* ZrTiHf2C2N2 (space group P4/mmm), neutral Ti vacancy, 32-atom cell: DFT (PBEsol) electronic density of states near the Fermi level (within about 0.4 eV) 0.206 states/eV per atom
* Ti2Mo2C3 (space group R3m), neutral vacancy on the C sublattice (VC) (site 2 of 3), 28-atom cell: DFT (PBEsol) electronic density of states near the Fermi level (within about 0.4 eV) 0.567 states/eV per atom
* 1T-tantalum diselenide, P on the Se site (PSe), under -2.25% of biaxial strain in the (0001) plane, 5.56% P: PBE+D3(BJ) electronic density of states near the Fermi level (within about 0.4 eV) 0.449 states/eV per atom
* TaWS4 (space group P-6m2), Nb on the Ta site (NbTa), 1 in 4: PBE+D3(BJ) electronic density of states near the Fermi level (within about 0.4 eV) 0.337 states/eV per atom
* TiPtSi2 (space group Pm), neutral vacancy on the Pt sublattice (VPt) (next to 4 Pt and 6 Si), 32-atom cell: DFT (PBEsol) electronic density of states near the Fermi level (within about 0.4 eV) 0.639 states/eV per atom
* Li3Cd3Ag6Sn4 (space group Cm): WC electronic density of states near the Fermi level (within about 0.4 eV) 0.261 states/eV per atom
* W2MoN3 (space group P1): r2SCAN meta-GGA electronic density of states near the Fermi level (within about 0.4 eV) 0.526 states/eV per atom
* cesium superoxide (CsO2) (space group I4/mmm), under -2% of biaxial strain in the (001) plane: DFT-LDA electronic density of states near the Fermi level (within about 0.4 eV) 1.399 states/eV per atom
* zirconium carbosulfide MAX phase: rev-vdW-DF2 electronic density of states near the Fermi level (within about 0.4 eV) 0.228 states/eV per atom
* Cd2SbAuTe5 (space group P3m1), neutral Te-on-Au antisite, 36-atom cell: PBE+D3(BJ) electronic density of states near the Fermi level (within about 0.4 eV) 0.415 states/eV per atom
* Zr3Ti2Si3 (space group P63/mcm): DFT (PBE) electronic density of states near the Fermi level (within about 0.4 eV) 0.606 states/eV per atom
* Hf3W3C5 (space group Cm), Ta on the Hf site (TaHf) (site 1 of 2), 16.7% Ta: r2SCAN meta-GGA electronic density of states near the Fermi level (within about 0.4 eV) 0.345 states/eV per atom
* In2NAs (space group P3m1), S on the N site (SN), 1 in 9: r2SCAN meta-GGA electronic density of states near the Fermi level (within about 0.4 eV) 0.129 states/eV per atom
* ordered Sn0.1Ge0.7Si0.2 (space group Cm): GFN1-xTB (tight binding) electronic density of states near the Fermi level (within about 0.4 eV) 0.082 states/eV per atom
* ordered W0.5Mo0.5N (space group P3m1), Sb on the Mo site (SbMo), 11.1% Sb: DFT (PBEsol) electronic density of states near the Fermi level (within about 0.4 eV) 0.564 states/eV per atom
* hexagonal close-packed iridium, substitutional Au impurity (AuIr), 1 in 36: DFT (PBEsol) electronic density of states near the Fermi level (within about 0.4 eV) 1.184 states/eV per atom